Calculated properties

We ran HSE06 on a neutral silicon vacancy (V_Si) (site 2 of 2) in Pd3NaSi2 (Imm2) (36-atom supercell, referenced to the pure elements) (remark: doubtful: it includes the strain energy of another functional's geometry) and found that its E_form is 2.30 eV. When a neutral silicon vacancy (V_Si) (next to 2 Si and 2 Te) in a sheet of Si2Te (in the silicon-rich limit, using a cell of 24 atoms) is calculated with r2SCAN, the E_form is 1.12 eV. When a neutral nickel-on-copper antisite (Ni_Cu) in CuNi4Zr (F-43m) (24-atom supercell, referenced to the pure elements) is calculated with r2SCAN, the E_form is 0.25 eV. We ran rVV10 on a neutral tellurium interstitial (Te_i) in MnTe2S6 (C2/m) (27-atom supercell, referenced to the pure elements) and found that its E_form is 1.80 eV. We ran PET-OMat-S (machine-learned potential) on a neutral tin-on-germanium antisite (Sn_Ge) in ordered Si0.5Ge0.125Sn0.375 (R3) (32-atom supercell, referenced to the pure elements) and found that its E_form is -0.07 eV. When a neutral hydrogen interstitial defect (H_i) in AlB2-type Ga2Ba (in the barium-rich limit, using a cell of 24 atoms) is calculated with PET-MAD-S 1.6 (machine-learned potential), the E_form is -0.25 eV. When a neutral zinc vacancy (V_Zn) in AlZn2AgSc4 (R-3m) (32-atom supercell, referenced to the pure elements) is calculated with HSE06 (remark: doubtful: it includes the strain energy of another functional's geometry), the E_form is 1.65 eV. We ran PBEsol on a neutral tellurium vacancy (V_Te) (site 2 of 3) in Sn4MgTe5 (C2/m) (30-atom supercell, referenced to the pure elements) and found that its E_form is 2.04 eV. We ran r2SCAN on a neutral Ru-on-As antisite in CsRu2As2 (I4/mmm) (25-atom cell, from the pure elements) and found that its E_form is 4.29 eV. We ran MACE-MPA-0 (machine-learned potential) on a neutral Al-on-Ti antisite (next to 3 Al, 3 Ni, 5 Ru and 3 Ti) in Ti2Ru2NiAl (P3m1) (36-atom cell, from the pure elements) and found that its E_form is -0.15 eV. When a neutral indium-on-thallium antisite (In_Tl) in InTlK2O4 (P2/m) (32-atom supercell, referenced to the pure elements) is calculated with r2SCAN, the E_form is -2.55 eV. We ran PET-OMat-S (machine-learned potential) on a neutral lead vacancy (V_Pb) (site 1 of 2) in SnPb2Mg2S5 (R3m) (30-atom supercell, referenced to the pure elements) and found that its E_form is 1.21 eV. When a neutral selenium vacancy (V_Se) (4-fold site) in a sheet of HfSe3 (in the hafnium-rich limit, using a cell of 32 atoms) is calculated with SevenNet-0 (machine-learned potential), the E_form is 0.62 eV. When a neutral iron vacancy (V_Fe) in CuPt6Fe (Fm-3m) (32-atom supercell, referenced to the pure elements) is calculated with HSE06 (remark: not the ground state; doubtful: it includes the strain energy of another functional's geometry), the E_form is 2.72 eV. We ran rMS-RPBEl on a neutral titanium-on-palladium antisite (Ti_Pd) (next to 8 Pd and 4 Ti) in InPd6Ti (P4/mmm) (32-atom supercell, referenced to the pure elements) (remark: doubtful: it includes the strain energy of another functional's geometry) and found that its E_form is -0.17 eV. We ran r2SCAN on a neutral niobium vacancy (V_Nb) (next to 8 Nb) in MoNb3 (P4/mmm) (in the molybdenum-rich limit, using a cell of 32 atoms) and found that its E_form is 2.51 eV. We ran OFR2 on a neutral Al-on-As antisite (next to 3 Al and 1 In) in InAl3As3Sb (Amm2) (32-atom cell, from the pure elements) (remark: doubtful: it includes the strain energy of another functional's geometry) and found that its E_form is 3.00 eV. When a neutral calcium-on-copper antisite (Ca_Cu) in Cu2Pt3Ca (P6/mmm) (36-atom supercell, referenced to the pure elements) is calculated with r2SCAN+D3(BJ), the E_form is -0.23 eV. When a neutral molybdenum vacancy (V_Mo) (next to 6 C) in Mo3NbC2N2 (P-6m2) (32-atom supercell, referenced to the pure elements) is calculated with r2SCAN, the E_form is 5.99 eV. When a neutral cadmium vacancy (V_Cd) in CdPbSTe (Pmm2) (32-atom supercell, referenced to the pure elements) is calculated with HSE06 (remark: doubtful: it includes the strain energy of another functional's geometry), the E_form is 0.59 eV. We ran PBEsol on a neutral Si vacancy in Zr2MoSi2 (P4/mbm) (30-atom cell, from the pure elements) and found that its E_form is 3.67 eV. We ran LDA on a neutral indium vacancy (V_In) in In2Y6NO (Fm-3m) (40-atom supercell, referenced to the pure elements) (remark: doubtful: it includes the strain energy of another functional's geometry) and found that its E_form is 4.18 eV. When a neutral tungsten vacancy (Vac_W) (site 3 of 3) in W3V3N4 (P4mm) (40-atom supercell, referenced to the pure elements) is calculated with r2SCAN-L (remark: doubtful: it includes the strain energy of another functional's geometry), the E_form is -0.77 eV. When a neutral P-on-Al antisite in InGa2AlP4 (P3m1) (32-atom cell, from the pure elements) is calculated with HSE06 (remark: doubtful: it includes the strain energy of another functional's geometry), the E_form is 3.41 eV. When a neutral vanadium-on-ruthenium antisite in RuMoV2 (P4/mmm) (32-atom supercell, referenced to the pure elements) is calculated with r2SCAN, the E_form is 0.43 eV. When a neutral tin vacancy (V_Sn) (site 1 of 3) in Sn4Au3Ba2Ge (P-4m2) (30-atom supercell, referenced to the pure elements) is calculated with AM05 (remark: doubtful: it includes the strain energy of another functional's geometry), the E_form is 1.41 eV. We ran rVV10 on a neutral S vacancy (site 1 of 3) in TaMoS3Se (P-3m1) (36-atom cell, from the pure elements) and found that its E_form is 3.30 eV. When a neutral Cu vacancy (4-fold site) in CsCuBr3 (I4/mmm) (30-atom cell, from the pure elements) is calculated with r2SCAN+D4 (remark: doubtful: it includes the strain energy of another functional's geometry), the E_form is 1.66 eV. We ran HSE06 on a neutral palladium-on-magnesium antisite (Pd_Mg) in PdPt6Mg (Fm-3m) (32-atom supercell, referenced to the pure elements) (remark: doubtful: it includes the strain energy of another functional's geometry) and found that its E_form is 2.86 eV. We ran PET-OMat-S (machine-learned potential) on a neutral copper-on-zinc antisite (Cu_Zn) (site 1 of 3) in AlZn4Cu3Y2 (P-4m2) (40-atom supercell, referenced to the pure elements) and found that its E_form is 0.36 eV. When a neutral Ga-on-Sn antisite in Y3NiGa3Sn2 (P31m) (27-atom cell, from the pure elements) is calculated with r2SCAN+SOC (remark: doubtful: it includes the strain energy of another functional's geometry), the E_form is -0.11 eV. When a neutral copper vacancy (V_Cu) (site 3 of 4) in Cu8Au3 (C2/m) (in the gold-rich limit, using a cell of 33 atoms) is calculated with PBEsol, the E_form is 0.89 eV.